Crystal	Symmetry	Case	Method	Result	observed
gallium sulfide Ga2S3	Imm2, orthorhombic	-	DFT (r2SCAN)	density 3.57 g/cm³	Ga2S3 (β): density 3.63 g/cm³ (300 K)
Lu2SiI2	R-3m, rhombohedral	-	r2SCAN with spin-orbit coupling	electronic band gap (r2SCAN meta-GGA, SOC included) 0.09 eV; topological E_g (r2SCAN) 0.00 eV	-
K8Li6Be6SiF30	P3, trigonal	-	r2SCAN+rVV10	theoretical lowest direct bandgap 7.08 eV	-
strontium nickel germanide SrNi2Ge	P6_3/mmc, hexagonal	-	DFT (r2SCAN)	density 6.06 g/cm³; energy relative to competing phases 2 meV per atom; cohesive energy E_c 4.16 eV/atom; N(E_F) 0.55 per eV per atom	-
Cs3Ag2Ge2Cl9	Cm, monoclinic	-	DFT (r2SCAN)	theoretical lowest direct bandgap 2.26 eV	-
platinum tin telluride PtSnTe	Pca2_1, orthorhombic	-	r2SCAN+rVV10	average volume per atom 23.1 Å³/atom	-
cubic ZrN	-	-	r2SCAN+rVV10	net magnetization 0.00 μB/atom	-
stillwellite-type PbBPO5	-	-	DFT (r2SCAN)	heat of formation -2.29 eV/atom	-
barium nitride BaN2	P4_2/mnm, tetragonal	-	r2SCAN+D3	density 4.66 g/cm³; energy relative to competing phases 78 meV per atom; N(E_F) 0.49 per eV per atom	-
strontium lead sulfide Sr3PbS4	I4/mmm, tetragonal	-	DFT (r2SCAN)	average electron effective mass 0.28 m_e	-
HgCdTi2O6	Pmn21	-	r2SCAN with independent particles and HSE06's gap	ε_∞ (IPA) 5.97; Abbe number V_d 14.9; polarization anisotropy of the absorption onset 0.15 eV; theoretical maximum solar cell efficiency for a film 500 nm thick 1.2 %; optical absorption coefficient α at 589 nm 0.00 per μm	-
Ca3Bi2	P-3m1	-	DFT (r2SCAN)	ε_elec from r2SCAN 8.83	-
sodium copper sulfide NaCu2S2	Pnnm, orthorhombic	-	r2SCAN+rVV10, from the optical spectrum	free-carrier plasma frequency ω_p 3.46 eV	-
potassium lithium copper arsenide KLi2Cu3As2	R-3m, rhombohedral	-	r2SCAN+rVV10	density 4.28 g/cm³; energy relative to competing phases 47 meV per atom; cohesive energy E_c 3.24 eV/atom	-
iridium gallium germanide IrGaGe	Cm, monoclinic	-	DFT (r2SCAN)	average volume per atom 16.5 Å³/atom	-
downeyite (SeO2)	-	gap: HSE06, wavelength: 589, thickness: 500	r2SCAN+rVV10 with independent particles and HSE06's gap	polarization anisotropy of the absorption onset 0.10 eV; optical absorption coefficient α at 589 nm 0.00 per μm; ε_∞ (IPA) 3.93; Abbe number V_d 29.6	-
Ba2YPaO6	Fm-3m	-	r2SCAN, averaged at 300 K	direction-averaged hole mass 1.07 m_e	-
Rb4BrF3	R-3m, rhombohedral	-	DFT (r2SCAN)	heat of formation -2.61 eV/atom	-
InSnSeCl	P4/nmm, tetragonal	-	DFT (r2SCAN)	largest principal effective mass of holes 0.70 m_e; VB1–VB2 splitting at the VBM 0.33 eV; smallest splitting between the lowest and next conduction bands near the conduction band minimum 0.00 eV; smallest energy separation to the next band among states near the valence band maximum 0.10 eV	-
radium lead fluoride Ra2PbF6	Imm2, orthorhombic	-	hybrid DFT (HSE06)	electronic part of the relative permittivity (ε_el) 2.44; lowest optical phonon frequency 61 cm-1; frequency of the highest phonon mode 332 cm-1	-
titanium tin nitride Ti4SnN3	P6_3/mmc, hexagonal	-	DFT (r2SCAN)	heat of formation -1.55 eV/atom	-
KAsSe2	Ama2, orthorhombic	-	DFT (r2SCAN)	net magnetization 0.00 μB/atom	-
NaCl-type SnP	-	-	DFT-PBEsol	net magnetization 0.00 μB/atom	-
potassium niobium chloride K3Nb2Cl15	C2, monoclinic	-	hybrid DFT (HSE06)	theoretical lowest direct bandgap 2.99 eV	-
Tl2Cu2ZrSe4	C2/m	-	DFT (r2SCAN)	net magnetization 0.00 μB/atom	-
lithium zirconium nitride Li2ZrN2	P-3m1, trigonal	-	DFT (r2SCAN)	average electron effective mass 0.82 m_e	-
PrPd2Hg6Bi	I4/mmm	-	r2SCAN+rVV10	density 12.40 g/cm³; energy relative to competing phases 73 meV per atom; N(E_F) 0.38 per eV per atom	-
lithium palladium indium silicide LiPd4InSi	P4/mmm, tetragonal	-	DFT-PBEsol	net magnetization 0.00 μB/atom	-
Na2Al2Si3O10·2H2O	Fdd2	-	DFT (r2SCAN)	electronic part of the relative permittivity (ε_el) 2.20; lowest Γ-point optical vibrational wavenumber 54 cm-1; ω_max(Γ) with LO–TO splitting 3705 cm-1; average frequency ω_avg of the polar lattice vibrations 249 cm-1	-
silver copper iodide AgCuI2	P-4m2, tetragonal	-	DFT (r2SCAN)	density 5.66 g/cm³; energy relative to competing phases 23 meV per atom; cohesive energy E_c 2.56 eV/atom	-
Li2AuBi2	I41/amd	-	r2SCAN+rVV10	density 8.71 g/cm³; energy relative to competing phases 91 meV per atom; cohesive energy E_c 2.72 eV/atom; N(E_F) 0.34 per eV per atom	-
strontium nickel silicide Sr2Ni5Si3	Ibam, orthorhombic	-	r2SCAN+rVV10	average volume per atom 15.9 Å³/atom	-